Computed values

| Formula | Symmetry | Case | Functional | Remark | Result |
|---|---|---|---|---|---|
| α-cristobalite SiO2(101) with 4.9 single silanols per nm² | - | surface O atom (bonded to Si, and to Hf of the adsorbate; 0.4 Å below the adsorbate-free surface's top heavy atom) beside the adsorbed product of the step O-Hf(C5H5)(NMe2)2* + H2 → O-HfH(C5H5)(NMe2)* + HNMe2 (earlier: HfCp(NMe2)3 binds at O-H and loses NMe2 as HNMe2), coverage 0.61 per nm² | r2SCAN+rVV10 | the product may have lower forms | bonded O–Si distance 1.60 angstrom; length of the O-Hf bond to the adsorbed species 1.94 angstrom |
| a-InGaZnO (In:Ga:Zn = 3:1:2) | - | In atom (bonded to 5 O; 3.39 Å from the defect) at an O vacancy (charge 0; the missing O was bonded to 1 In, 1 Ga and 2 Zn; nearest metals Ga at 1.8 Å, Zn at 1.9 Å, Zn at 2.4 Å, In at 2.5 Å and In at 3.4 Å) | DFT-r2SCAN | such values missed their lab check, which had only other elements; a learned potential made the glass | C_Q(¹¹⁵In) 197 MHz; quadrupolar asymmetry parameter ηQ 0.51 |
| Br on S's site in free-standing monolayer 2H-WS2 | - | - | rev-vdW-DF2 | not checked against measurements | ΔHf for q = 0 with solid Br and α-S as reservoirs 2.25 eV |
| ionizing electron–AlBr3(CO) collision in the gas phase that yields the AlBr3 cation, a neutral CO fragment and 2 free electrons | - | - | ωB97M-V//ωB97X-D3(BJ) | not checked against measurements | reaction threshold energy from thermochemistry at 0 K 10.87 eV |
| adsorbed CH3CH2C on Mo(321) | - | - | r2SCAN+rVV10//rev-vdW-DF2 | the same calculation in rev-vdW-DF2 missed its lab check | formation energy relative to CH4(g) and H2(g) 1.49 eV |
| chlorine-passivated Si(100)-2×1 surface with one chlorine atom on each dimer atom | - | etch step (*Ge)(*Si)(*SiCl)SiCl + HCl(g) → (*Ge)(*SiCl)SiCl2 + *SiH (HCl breaking the Si-Si back bond; Ge in place of one of the site's Si neighbours), simulation cell of 1.18 nm² | HSE06-D3(BJ)//r2SCAN+rVV10 | not checked against measurements | E_ads of the reactant (negative if bound) -0.17 eV; product energy relative to the separated reactants 0.17 eV |
| C2H3F → CHF + CH2 (gas phase) | - | parent molecule: fluoroethylene | B2GP-PLYP-D3(BJ)//ωB97X-D3(BJ) | not checked against measurements | bond strength (BDE, 0 K) 6.96 eV |
| amorphous In-Ga-Zn oxide (In:Ga:Zn = 4:2:3) | - | O atom (bonded to 2 In and 2 Zn; 2.87 Å from the defect) at an O vacancy (charge +2; the missing O was bonded to 2 In, 1 Ga and 1 Zn; nearest metals Ga at 2.0 Å, In at 2.1 Å, In at 2.5 Å, Zn at 2.6 Å and Zn at 3.2 Å) | HSE06 on r2SCAN geometries | such values missed their lab check; a learned potential made the glass | ¹⁷O quadrupolar coupling constant C_Q -2.38 MHz |
| non-crystalline silicon oxycarbide containing 9 atom % C but no H (simulation cell Si42C10O64) | - | one NO molecule, lowest-energy site in one cell, centered 2.91 Å from the nearest atom of the pristine glass, shortest contact N–O 2.97 Å | r2SCAN on r2SCAN+rVV10 geometries | not checked against measurements; the glass is a bond-switching model; the search can miss sites where the gas takes an electron or reacts | incorporation energy E_inc (free-gas reference, negative means bound) -0.13 eV |
| Pca2₁ HfO2 with 9.38% Ti on the cation sites | - | fully relaxed, one Hf29Ti3O64 SQS, uniform shift-across (SA) switching path through Pbcm, O passing through the cation planes | r2SCAN+rVV10 | - | transition-state volume per cation 31.95 Å^3; calculated VBM–CBM gap (at the transition state) 3.5 eV |
| the reaction SiCl* → Cl* + Si* on Mo/Si-terminated tetragonal MoSi2(110) | - | - | optB88-vdW//rev-vdW-DF2 | not checked against measurements | reaction energy relative to isolated adsorbed species, without coadsorbate interactions -0.45 eV |
| rupture of the Si–Si bond in SiH(SiH3)(OH)-SiH3 (a cluster representing silicon) by hydrolysis in aqueous medium with H3PO4 as promoter | - | explicit solvation by 3 further H2O, 1 mol dm⁻³ etchant, by an associative mechanism | B3LYP-D4/C-PCM | this method missed its lab check | free energy difference at 25 °C between the two points that fix the ωB97M-V barrier (upper minus lower) 122.3 kJ/mol |
| orthorhombic Hf3Ni2Si3 | Cmcm | r2SCAN-relaxed structure, a < b < c | DFT-r2SCAN | - | ρλ along the a axis at constant λ 27.0 ×10⁻¹⁶ Ω m²; ρ₀λ product along b (constant mean free path approximation) 15.8 ×10⁻¹⁶ Ω m²; resistivity–mean free path product for transport along c, constant-λ approximation 15.9 ×10⁻¹⁶ Ω m²; resistivity × mean free path (constant MFP, based on direction-averaged conductivity) 18.4 ×10⁻¹⁶ Ω m² |
| an isolated pair of neutral Al and Cr atoms | - | lowest electronic state found, relative to the separate atoms | scalar-relativistic Hartree-Fock | not checked against measurements | pair interaction energy at an interatomic distance of 1 Å 68.89 eV; pair interaction energy at an interatomic distance of 1.1 Å 45.15 eV; pair interaction energy at an interatomic distance of 1.2 Å 30.34 eV; pair interaction energy at an interatomic distance of 1.3 Å 20.72 eV; pair interaction energy at an interatomic distance of 1.4 Å 14.56 eV; pair interaction energy at an interatomic distance of 1.5 Å 10.40 eV |
| hexagonal SrPd5 | P6/mmm | - | DFT-r2SCAN | not checked against measurements | areal ballistic conductance for transport normal to the (0001) plane 0.835 ×10¹⁵ S/m²; areal ballistic conductance for transport normal to the (10-10) plane 0.579 ×10¹⁵ S/m²; areal ballistic conductance for transport normal to the (11-20) plane 0.590 ×10¹⁵ S/m²; areal ballistic conductance for transport normal to the (10-11) plane 0.807 ×10¹⁵ S/m²; ⟨G/A⟩ in the ballistic limit, averaged over all plane normals 0.727 ×10¹⁵ S/m² |
| gas-phase dissociative ionization e⁻ + MoO2Cl2(py) → MoOCl2(py) + O⁺ + 2 e⁻ | - | py: pyridine | PBE0-D3(BJ)//ωB97X-D3(BJ) | not checked against measurements; a ground state's spin is unsure | reaction threshold energy from thermochemistry at 0 K 19.13 eV |
| gas-phase dissociative ionization e⁻ + Si(OMe)2(OiPr) → Si(OMe)(OiPr) + OCH3⁺ (rearranged) + 2 e⁻ | - | - | B2GP-PLYP-D3(BJ)//ωB97X-D3(BJ) | not checked against measurements | reaction threshold energy from thermochemistry at 0 K 10.03 eV |
| H2O adsorbate on a bare α-Al2O3(0001) slab | - | not dissociated, surface concentration 0.73E14 cm-2 | HSE06-D3//r2SCAN+rVV10 | - | adsorption energy, negative when adsorption is favourable -1.38 eV |
| a-InGaZnO (In:Ga:Zn = 1:3:2) | - | O atom (bonded to 2 Ga and 1 Zn; 3.16 Å from the defect) at an O vacancy (charge 0; the missing O was bonded to 2 In and 1 Ga; nearest metals In at 1.6 Å, Ga at 1.9 Å, In at 2.0 Å, Ga at 3.2 Å and Ga at 3.2 Å) | DFT-r2SCAN | not checked against measurements; a learned potential made the glass; with the core hole its sign may differ | O 1s BE shift (initial state only) vs. mean O BE of the defect-free film 0.45 eV; initial-state O 1s core-level binding energy shift relative to the same atom in the defect-free structure 0.10 eV |
| H-passivated Ge(110) | - | reaction Si3H8(g) + H* → SiH3* + Si2H6(g) (exchange with a surface group; the two bonds swap partners) at a surface Ge atom, A = 1.36 nm² per surface cell | transition-state theory on rev-vdW-DF2//r2SCAN+rVV10 | not checked against measurements; a lower path may exist | log10 of the reaction rate per free site in s⁻¹ from the gas at 1 Torr and 300 °C -13.7; log10 of the reaction rate per free site in s⁻¹ from the gas at 1 Torr and 400 °C -11.5; log10 of the reaction rate per free site in s⁻¹ from the gas at 1 Torr and 500 °C -9.8; log10[k(300 °C)/s⁻¹], starting from the adsorbed state -4.9; log10[k(400 °C)/s⁻¹], starting from the adsorbed state -2.3; log10[k(500 °C)/s⁻¹], starting from the adsorbed state -0.4 |
| SiH3OCH(CH2N(CH3)2)(CH3) on the NiSi(111) surface terminated by both Ni and Si | - | - | rev-vdW-DF2 | this method missed its lab check; some starts fell apart, so it may be short-lived | surface binding energy of the adsorbate, Eb (negative if bound) -1.14 eV; formation energy with respect to gaseous CH4, NH3, H2O, SiH4 and H2 2.69 eV |
| AlCl* + H* → Al* + HCl* on the Al-terminated Al3Ta(110) surface | - | - | harmonic transition-state theory on r2SCAN+rVV10//rev-vdW-DF2 | the same calculation in rev-vdW-DF2 missed its lab check on barriers; probably too high; only an estimate, as no saddle converged | log₁₀(k1/s⁻¹), forward step, per site with θ = 1 for each adsorbed reactant, T = 200 °C 1.9; log₁₀(k1/s⁻¹), forward step, per site with θ = 1 for each adsorbed reactant, T = 300 °C 4.2; log₁₀(k1/s⁻¹), forward step, per site with θ = 1 for each adsorbed reactant, T = 400 °C 5.8; log10 kb (s⁻¹ per site, unit coverages) at 300 °C 12.6 |
| m-hafnium oxide | - | native hafnium interstitial, total spin moment of 1 μB in the +1 charge state and 0 μB in the 0 charge state, with a metastable structure in the 0 charge state | DFT-r2SCAN | one vibration describes it poorly; such values missed their lab check | Huang–Rhys factor in charge state +1, starting from the geometry of charge state 0 34; effective harmonic phonon energy of the q = +1 potential energy curve in the +1/0 configuration coordinate diagram 16 meV; Huang–Rhys factor in charge state 0, starting from the geometry of charge state +1 32; effective harmonic phonon energy of the q = 0 potential energy curve in the +1/0 configuration coordinate diagram 15 meV |
| bare Cu(111) slab | - | reaction Hf(NMe2)4 → C8H23HfN4* + H* (by C-H scission; Hf(NMe2)4 = tetrakis(dimethylamido)hafnium) at a full inhibitor layer of hexafluoroacetylacetone (enol) (bound by Hhfac → C5HO2F6* + ½ H2; 2.7 per nm²), A = 1.48 nm² per cell | rev-vdW-DF2//r2SCAN+rVV10 | not checked against measurements; the inhibitors move aside, over an unknown barrier | ETS − E(separated reactants) 0.59 eV; energy barrier with respect to the adsorbed state 1.09 eV; ΔEr for forming the adsorbed products from the non-interacting reactants 0.06 eV |
| Ru | P63/mmc | jump of one solute Mo atom into a neighboring Ru vacancy, 2.64 Å jump with fractional vector 0.33, 0.67, 0.5 | RPBE | not checked against measurements | activation barrier for the jump 1.52 eV |
| a-InGaZnO4 cooled at a rate of 3 × 10¹² K/s | - | In atom (bonded to 5 O; 2.82 Å from the defect) at an O vacancy (charge +2; the missing O was bonded to 2 In, 1 Ga and 1 Zn; nearest metals In at 2.0 Å, Zn at 2.1 Å, Ga at 2.3 Å, In at 2.8 Å and In at 2.8 Å) | DFT-r2SCAN | such values missed their lab check, which had only other elements; a learned potential made the glass; includes a lasting rearrangement of the glass | C_Q(¹¹⁵In) 86 MHz; quadrupolar asymmetry parameter ηQ 0.44 |
| gaseous AlCl(OH2) | - | name: aquachloroaluminium | ωB97X-D3(BJ) | - | zero-point vibrational energy 0.687 eV; harmonic wavenumber of the lowest-frequency vibration 149 cm-1; highest ν_harm 3915 cm-1 |
| fluorinated wurtzite ZnO(10-10), with 11.9 F per nm² | - | ligand transfer F* + BBr3 → Br* + BFBr2, which hands Br to a top Zn atom (originally bonded to 4 F and 1 O), 1.34 nm² cell | transition-state theory on r2SCAN+rVV10 | this method missed its lab check on barriers; a barrierless path may exist; a higher saddle may lie on the way; much of the barrier may be the way back from a partly reacted state; the barrier may be largely the molecule's release from another site; the surface is metastable, as it has a lower form | log10 of the kinetic constant in s⁻¹ for the adsorbed molecule passing over the barrier at 150 °C 6.3; log10 of the kinetic constant in s⁻¹ for the adsorbed molecule passing over the barrier at 250 °C 7.8; log10 of the kinetic constant in s⁻¹ for the adsorbed molecule passing over the barrier at 350 °C 8.8 |
| gaseous Ru(PhEt)(chd)⁺ | - | doublet, cation of: (1,3-cyclohexadiene)(ethylbenzene)ruthenium | ωB97X-D3(BJ) | - | zero-point vibrational energy 7.821 eV |
| tetragonal SrTiO3 | I4/mcm | vacancy of Sr, charge -1, spin 1/2, about C1 symmetry, nucleus: Sr with 12 O at 2.62 to 2.87 Å, 2.72 Å from the atom with the most spin | r2SCAN on HSE06 geometries | this charge is never the stable one; some of the distortion may be the host's own | ⁸⁷Sr quadrupolar coupling constant CQ 5.31 MHz; spin density integrated over the atom's Voronoi cell -0.004 electrons |
| non-crystalline TiO2 | - | reaction Ti-O + H2 → Ti-H + H-O of one molecule with one Ti-O bond, transition state for attack at the Ti of one TiO6 unit, on a typical 1.92 Å bond whose leaving O is shared by 3 Ti at 97° and 155° to it | r2SCAN+rVV10 | a learned potential made the glass; other bonds change too; reducing the cations instead may be far more favourable; the attacked bond doesn't fully break | imaginary vibrational frequency with the remaining glass atoms frozen 411 cm-1; d(Ti–O) between the attacked and leaving atoms 2.92 angstrom; d(Ti–H) between the attacked atom and the attacking atom from the molecule 1.71 angstrom; d(H_attacking–H_transferred) 1.64 angstrom; O(leaving)–H(transferred) distance 0.98 angstrom |
| fluorosilicate glass (SiOF) with 7% F (modelled as Si36F8O68) | - | one HCl molecule, at one cell's bottleneck, in a ring of 11 Si and 11 O atoms, centred 2.2 Å from the nearest atom of the undisturbed glass, closest contact H to F 2.31 Å | r2SCAN on r2SCAN+rVV10 geometries | not checked against measurements; the glass is a bond-switching model | percolation barrier for permeation through the glass, measured from the free gas 0.88 eV; activation energy for diffusion, from the most stable site to the top of the easiest path through the glass 1.04 eV |